Calculated properties

DFT (LDA) predicts that a (100) slab of orthorhombic nickel germanide (5.4 Å thick film) has an electronic DOS in a window of about ±0.2 eV centered on the Fermi energy of 0.661 states/eV per atom.
WC+SOC predicts that a (001) slab of face-centered cubic lanthanum (7.7 Å thick film) has an electronic DOS in a window of about ±0.2 eV centered on the Fermi energy of 1.453 states/eV per atom.
DFT-PBE gives the (110) surface of VTaC2 (space group P4/mmm) (8.6 Å film) an electronic DOS in a window of about ±0.2 eV centered on the Fermi energy of 0.572 states/eV per atom.
DFT-r2SCAN predicts that a (001) slab of Co1 Ge1 Ir1 Si1 (space group P21, No. 4) (14.1 Å thick film) has an electronic DOS in a window of about ±0.2 eV centered on the Fermi energy of 0.601 states/eV per atom.
DFT-PBEsol predicts that Ba1 O4 Ru1 Sr1 (space group I4mm, No. 107) has an electronic DOS in a window of about ±0.2 eV centered on the Fermi energy of 0.521 states/eV per atom.
DFT-PBE predicts that the (001) surface of rock-salt ScS (space group Fm-3m) (15.4 Å film) has an electronic DOS in a window of about ±0.2 eV centered on the Fermi energy of 0.461 states/eV per atom.
DFT-PBEsol predicts that a (100) slab of In1 Ni2 Sb1 (space group Pmn21, No. 31) (7.6 Å thick film) has an electronic DOS in a window of about ±0.2 eV centered on the Fermi energy of 0.493 states/eV per atom.
DFT-PBE predicts that a (11-20) slab of Mo1 N2 Zr1 (space group P-6m2, No. 187) (6.0 Å thick film) has an electronic DOS in a window of about ±0.2 eV centered on the Fermi energy of 0.892 states/eV per atom.
DFT-PBEsol gives a (10-10) slab of ferrous selenide (space group P63/mmc, No. 194) (9.7 Å thick film) an electronic DOS in a window of about ±0.2 eV centered on the Fermi energy of 1.108 states/eV per atom, a spin polarisation in the vicinity of the Fermi level of -38.56 % and a largest single-site spin moment (m_max) of 2.134 Bohr magnetons.
r2SCAN+rVV10 gives Mo1 Nb1 S4 (space group Cm, No. 8) an electronic DOS in a window of about ±0.2 eV centered on the Fermi energy of 0.449 states/eV per atom.
WC predicts that the (110) surface of V2WTi (space group Fm-3m) (4.3 Å film) has an electronic DOS in a window of about ±0.2 eV centered on the Fermi energy of 1.658 states/eV per atom.
DFT-PBE gives a (100) film of Fe2 Ni3 (~7 Å thick ({211} of the parent cubic lattice), outermost Ni replaced by Pd) an electronic DOS in a window of about ±0.2 eV centered on the Fermi energy of 1.050 states/eV per atom, a spin polarisation in the vicinity of the Fermi level of -72.28 % and a largest single-site spin moment (m_max) of 2.917 Bohr magnetons.
DFT-PBE predicts that a (11-20) film of diyttrium carbide (roughly 7 Å in thickness, outermost Y sites occupied by Lu) has an electronic DOS in a window of about ±0.2 eV centered on the Fermi energy of 0.801 states/eV per atom.
DFT-PBEsol gives a (0001) slab of hexagonal niobium disilicide (10.9 Å thick film) an electronic DOS in a window of about ±0.2 eV centered on the Fermi energy of 0.755 states/eV per atom.
DFT (LDA) predicts that a (11-20) slab of Mo1 N1 W1 (space group R3m, No. 160) (7.2 Å thick film) has an electronic DOS in a window of about ±0.2 eV centered on the Fermi energy of 0.802 states/eV per atom.
DFT (LDA) predicts that Ta2ZnS4 (space group P-3m1) (remark: doubtful) has an electronic DOS in a window of about ±0.2 eV centered on the Fermi energy of 0.168 states/eV per atom.
DFT (LDA) predicts that a (100) slab of Co1 Ga3 (space group P42/mnm, No. 136) (12.5 Å thick film) has an electronic DOS in a window of about ±0.2 eV centered on the Fermi energy of 0.551 states/eV per atom.
DFT (LDA) gives body-centered cubic tantalum metal an electronic DOS in a window of about ±0.2 eV centered on the Fermi energy of 1.375 states/eV per atom and an avg. Fermi velocity v_F of 5.854 10⁵ m/s.
DFT-PBE gives Nb3 Ta1 (space group Fm-3m, No. 225) an electronic DOS in a window of about ±0.2 eV centered on the Fermi energy of 1.504 states/eV per atom and an avg. Fermi velocity v_F of 5.226 10⁵ m/s.
DFT-r2SCAN gives a (001) slab of Si6 Ta2 Zr1 (space group C222, No. 21) (6.7 Å thick film) an electronic DOS in a window of about ±0.2 eV centered on the Fermi energy of 0.804 states/eV per atom.
DFT (LDA) predicts that Al1 Ga1 P1 Sb1 (space group R3m, No. 160) has an electronic DOS in a window of about ±0.2 eV centered on the Fermi energy of 0.047 states/eV per atom.
revPBE gives a (111) slab of L12 Fe3Ni (4.1 Å thick film) an electronic DOS in a window of about ±0.2 eV centered on the Fermi energy of 1.084 states/eV per atom, a spin polarisation in the vicinity of the Fermi level of -73.25 % and a largest single-site spin moment (m_max) of 2.736 Bohr magnetons.
DFT-PBEsol predicts that a (001) slab of Mo2 Si6 W1 (space group Immm, No. 71) (4.8 Å thick film) has an electronic DOS in a window of about ±0.2 eV centered on the Fermi energy of 0.813 states/eV per atom.
DFT (LDA) gives divanadium carbide (space group P-3m1, No. 164) an electronic DOS in a window of about ±0.2 eV centered on the Fermi energy of 0.577 states/eV per atom and an avg. Fermi velocity v_F of 2.183 10⁵ m/s.
DFT-PBE gives a (100) slab of platinum digermanide (space group Pnnm, No. 58) (14.4 Å thick film) an electronic DOS in a window of about ±0.2 eV centered on the Fermi energy of 0.446 states/eV per atom.
DFT-r2SCAN predicts that a (0001) film of titanium (roughly 14 Å in thickness, outermost Ti sites occupied by Ag) has an electronic DOS in a window of about ±0.2 eV centered on the Fermi energy of 0.893 states/eV per atom.
DFT-PBE gives a (001) slab of indium (space group Im-3m, No. 229) (7.6 Å thick film) an electronic DOS in a window of about ±0.2 eV centered on the Fermi energy of 0.410 states/eV per atom.
PBE+D3(BJ) gives a sheet of Hf1 Se2 Te2 Zr1 (space group P2/m, No. 10) (1-layer) an electronic DOS in a window of about ±0.2 eV centered on the Fermi energy of 0.192 states/eV per atom.
WC predicts that Ge1 Pt2 Si1 (space group Pmc21, No. 26) has an electronic DOS in a window of about ±0.2 eV centered on the Fermi energy of 0.231 states/eV per atom.
DFT-PBEsol predicts that the (010) surface of Hf2CuAl3 (space group Cm) (6.4 Å film) has an electronic DOS in a window of about ±0.2 eV centered on the Fermi energy of 0.712 states/eV per atom.
PBE+D3(BJ) predicts that a sheet of Hf1 Pt1 Se2 Te2 (space group Pm, No. 6) (2 monolayers) has an electronic DOS in a window of about ±0.2 eV centered on the Fermi energy of 0.241 states/eV per atom.
DFT (LDA) gives ω-zirconium (space group P6/mmm, No. 191) an electronic DOS in a window of about ±0.2 eV centered on the Fermi energy of 1.007 states/eV per atom and an avg. Fermi velocity v_F of 3.168 10⁵ m/s.